Computed values

We ran DFT (r2SCAN) on AlNbO4 [Cmmm] and found that its me* is 0.93 m_0.
We ran DFT (LDA) on Ba3MgGe2 [No. 224] and found that its density of electronic states g(E) within roughly 0.4 eV on either side of the Fermi level is 0.671 states/eV per atom and its highest phonon frequency at q = 0 for the cell used in the calculation is 143.2 1/cm.
We ran DFT (r2SCAN) on SrCaY2Au4Zn4 [No. 12] and found that its lowest q = 0 optical phonon frequency ν_opt (minus sign if imaginary) is 45.03 1/cm.
We ran DFT (r2SCAN) on YLaAl2O6 [No. 148] and found that its cell volume per atom is 13.7 Å^3/atom.
We ran DFT (PBEsol) on Mg4NbSO4 [No. 87] and found that its elastic stiffness c33 is 312.2 GPa, its elastic stiffness c44 is 65.91 GPa, its highest phonon frequency at q = 0 for the cell used in the calculation is 577.2 1/cm, its alloy formation enthalpy from the I4/m parent compounds Mg4NbO5 and Mg4NbS5 is 104.4 meV/atom, its νH is 0.273 and its polycrystalline longitudinal sound velocity is 7.466 km/s.
When Bi2SbAsSe2Te4 [No. 6] is calculated with optB86b-vdW, the cell volume per atom is 30.8 Å^3/atom.
When Li2Ga2SSe3 [C2] is calculated with DFT (PBEsol), the polycrystalline shear wave velocity is 2.144 km/s and the Debye temperature from elastic constants is 254.1 K.
When Ba2GaSi5In2 [No. 38] is calculated with hybrid DFT (HSE06) (remark: doubtful: it includes the strain energy of another functional's geometry), the ΔHf is -0.14 eV atom⁻¹.